First-principles data

Formula & System & Theory & Remark & Result \\
\hline
Ge dangling bond with mixed back-bonding (two Si, one Ge) near SiO$_{2}$-covered relaxed Si$_{0.5}$Ge$_{0.5}$(001) & 1.4 Å into the Si0.5Ge0.5 from interface 1, total charge 0, reaction: Ge-F + H2O → Ge-OH + HF & r²SCAN & one path at one site in one model; only H's modes are counted, with one too many at the saddle; not checked against measurements & zero-point energy correction to the forward activation energy, with hydrogen 0.001 eV; zero-point energy correction to the forward activation energy, with deuterium 0.001 eV; zero-point contribution to the barrier of the back reaction with hydrogen 0.032 eV; zero-point energy correction to the reverse barrier for deuterium 0.023 eV; ZPE(final state) − ZPE(initial state), H isotope -0.032 eV; ZPE(final state) − ZPE(initial state), D isotope -0.022 eV \\
reaction Mo((CH3)3CN)2(N(CH3)2)2* → Mo(CH3C(CH2)(CH3)N)((CH3)3CN)(N(CH3)2)2* + H* on Mo(110) precovered with 2.3 (CH3)3CN per nm² & 1.75 nm² cell & rev-vdW-DF2 & - & ZPE difference between transition state and initial state -0.22 eV \\
O vacancy in the interface region of SiO$_{2}$ on Si(001), model 2 & 1.4 Å into the Si from interface 1, total charge 0, reaction: Si-Si + HCl → Si-Cl + H-Si & r²SCAN & one path at one site in one model; may include a change elsewhere in the stack; only H's modes are counted; not checked against measurements & zero-point energy correction to the forward activation energy, with hydrogen -0.097 eV; zero-point energy correction to the forward activation energy, with deuterium -0.069 eV; zero-point contribution to the barrier of the back reaction with hydrogen -0.107 eV; zero-point energy correction to the reverse barrier for deuterium -0.075 eV; ZPE(final state) − ZPE(initial state), H isotope 0.010 eV; ZPE(final state) − ZPE(initial state), D isotope 0.007 eV \\
a Ge dangling bond (backed by three Ge) near the interface of SiO2 on Ge(001) & 1.1 Å into the Ge from interface 2, total charge +1, reaction: Ge-H → bare Ge + H in a nearby bond & r²SCAN & one path at one site in one model; the products have a lower arrangement; a carrier stays in the bands, so the reacting atoms have another charge; only H's modes are counted; not checked against measurements & zero-point energy correction to the forward activation energy, with hydrogen -0.059 eV; zero-point energy correction to the forward activation energy, with deuterium -0.042 eV; zero-point contribution to the barrier of the back reaction with hydrogen -0.054 eV; zero-point energy correction to the reverse barrier for deuterium -0.038 eV; ZPE(final state) − ZPE(initial state), H isotope -0.005 eV; ZPE(final state) − ZPE(initial state), D isotope -0.004 eV \\
near-interface As dangling bond backed by Al, Ga and In (one each) in an Al$_{2}$O$_{3}$ on As-terminated In$_{0.5}$Ga$_{0.5}$As(001) stack & 1.0 Å into the In0.5Ga0.5As from interface 2, the lower As-terminated (001) face of In0.5Ga0.5As against Al2O3, total charge 0, reaction: As-H → bare As + H on a nearby anion & r²SCAN & one path at one site in one model; may include a change elsewhere in the stack; more than one step, with one saddle converged; only H's modes are counted; not checked against measurements & zero-point energy correction to the forward activation energy, with hydrogen -0.082 eV; zero-point energy correction to the forward activation energy, with deuterium -0.058 eV; zero-point contribution to the barrier of the back reaction with hydrogen -0.174 eV; zero-point energy correction to the reverse barrier for deuterium -0.123 eV; ZPE(final state) − ZPE(initial state), H isotope 0.092 eV; ZPE(final state) − ZPE(initial state), D isotope 0.065 eV \\
Ga dangling bond back-bonded to three N atoms near the SiO$_{2}$/GaN(1-100) interface & 0.7 Å into the GaN from interface 2, total charge +1, reaction: Ga-H + H on an anion → bare Ga + H2 & r²SCAN & one path at one site in one model; the reactants have a lower arrangement; only H's modes are counted; not checked against measurements & zero-point energy correction to the forward activation energy, with hydrogen -0.094 eV; zero-point energy correction to the forward activation energy, with deuterium -0.066 eV; zero-point contribution to the barrier of the back reaction with hydrogen -0.036 eV; zero-point energy correction to the reverse barrier for deuterium -0.025 eV; ZPE(final state) − ZPE(initial state), H isotope -0.058 eV; ZPE(final state) − ZPE(initial state), D isotope -0.041 eV \\
C3≡Si• dangling bond near the Al$_{2}$O$_{3}$/4H-SiC(0001) interface & 0.9 Å into the 4H-SiC from interface 1, the Si face, (0001), of 4H-SiC against Al2O3, total charge 0, reaction: Si-H + H′2 → Si-H′ + HH′ & r²SCAN & one path at one site in one model; only H's modes are counted; the same calculation in HSE06 missed its lab check & zero-point energy correction to the forward activation energy, with hydrogen -0.095 eV; zero-point energy correction to the forward activation energy, with deuterium -0.067 eV; zero-point contribution to the barrier of the back reaction with hydrogen -0.104 eV; zero-point energy correction to the reverse barrier for deuterium -0.074 eV; ZPE(final state) − ZPE(initial state), H isotope 0.009 eV; ZPE(final state) − ZPE(initial state), D isotope 0.006 eV \\
an As dangling bond (backed by two Ga and one As) near the interface of Al2O3 on As-terminated GaAs(001) & 1.6 Å into the GaAs from interface 2, the lower As-terminated (001) face of GaAs against Al2O3, total charge 0, reaction: As-H + H′2 → As-H′ + HH′ & r²SCAN & one path at one site in one model; an end point may not be fully relaxed; more than one step, with one saddle converged; the path dips below its end; only H's modes are counted; not checked against measurements & zero-point energy correction to the forward activation energy, with hydrogen -0.097 eV; zero-point energy correction to the forward activation energy, with deuterium -0.068 eV; zero-point contribution to the barrier of the back reaction with hydrogen -0.097 eV; zero-point energy correction to the reverse barrier for deuterium -0.069 eV; ZPE(final state) − ZPE(initial state), H isotope 0.001 eV; ZPE(final state) − ZPE(initial state), D isotope 0.000 eV \\
the reaction Ta(HI)(NH)I4* → Ta(NH)I4* + HI* on N-terminated ε-TaN(10-11) & - & rev-vdW-DF2 & further bonds break past the saddle & ZPE difference between transition state and initial state 0.00 eV \\
normal Si-Si bond close to the SiO$_{2}$/Si$_{0.25}$Ge$_{0.75}$(001) interface, with the Si$_{0.25}$Ge$_{0.75}$ relaxed & 0.7 Å into the Si0.25Ge0.75 from interface 2, total charge 0, reaction: Si-Si + NH3 → Si-NH2 + H-Si & r²SCAN & one path at one site in one model; an end point may not be fully relaxed; the path dips below its start; only H's modes are counted; not checked against measurements & zero-point energy correction to the forward activation energy, with hydrogen -0.183 eV; zero-point energy correction to the forward activation energy, with deuterium -0.129 eV; zero-point contribution to the barrier of the back reaction with hydrogen -0.057 eV; zero-point energy correction to the reverse barrier for deuterium -0.040 eV; ZPE(final state) − ZPE(initial state), H isotope -0.126 eV; ZPE(final state) − ZPE(initial state), D isotope -0.089 eV \\
a Ge dangling bond (backed by three Ge) near the interface of Al2O3 on Ge(001) & 0.6 Å into the Ge from interface 2, the lower (001) face of Ge against Al2O3, total charge -1, reaction: Ge-H + H in a bond of the channel → bare Ge + H2 & r²SCAN & one path at one site in one model; the bonds that change differ from those named; the products have a lower arrangement; only H's modes are counted; not checked against measurements & zero-point energy correction to the forward activation energy, with hydrogen -0.110 eV; zero-point energy correction to the forward activation energy, with deuterium -0.078 eV; zero-point contribution to the barrier of the back reaction with hydrogen -0.080 eV; zero-point energy correction to the reverse barrier for deuterium -0.057 eV; ZPE(final state) − ZPE(initial state), H isotope -0.030 eV; ZPE(final state) − ZPE(initial state), D isotope -0.021 eV \\
near-interface indium dangling bond (backed by two phosphorus atoms and one oxygen atom) in a stack of HfO$_{2}$ on indium-terminated InP(001) & 0.9 Å into the InP from interface 2, the lower cation-terminated (001) face of InP against HfO2, total charge 0, reaction: among the atoms of In• + HCl, a step that breaks Cl-H and forms In-H and In-Cl & r²SCAN & one path at one site in one model; a more direct path may be much lower; an end point may not be fully relaxed; the path dips below its end; the reactants have a lower arrangement; only H's modes are counted, with one too many at the saddle; not checked against measurements & zero-point energy correction to the forward activation energy, with hydrogen -0.008 eV; zero-point energy correction to the forward activation energy, with deuterium -0.006 eV; zero-point contribution to the barrier of the back reaction with hydrogen 0.049 eV; zero-point energy correction to the reverse barrier for deuterium 0.034 eV; ZPE(final state) − ZPE(initial state), H isotope -0.057 eV; ZPE(final state) − ZPE(initial state), D isotope -0.040 eV \\